Simulation summary

bare Cu(111), bis(ethylcyclopentadienyl)ruthenium adsorbed on a full inhibitor layer of butanoic acid (bound by nPrCOOH → C4H7O2* + ½ H2; 6.1 per nm²), less one molecule per cell,, 1.48 nm² cell; r2SCAN+rVV10 (remark: the inhibitors move aside, over an unknown barrier); shortest distance from the molecule's C to an inhibitor's H: 2.65 Å; height of the precursor's Ru above the undisturbed layer's top heavy atom: 2.9 Å; net Bader charge of the adsorbed molecule: 0.01 e
bare TiN(100), Co(CO)3(NO) adsorbed on a full inhibitor layer of aniline (bound by aniline → C6H6N* + ½ H2; 4.5 per nm²), less one molecule per cell,, 1.78 nm² cell; r2SCAN+rVV10 (remark: it binds more strongly between the inhibitors); shortest distance from the molecule's C to an inhibitor's H: 2.46 Å; height of the precursor's Co above the undisturbed layer's top heavy atom: 0.9 Å; net Bader charge of the adsorbed molecule: -0.03 e